First-principles data

GaAlO$_3$ (R32) by RPA@r2SCAN -> ΔH$_f$ -2.75 eV per atom
CdAlPS (R3m) by MS-PBEl -> ΔH$_f$ -0.65 eV per atom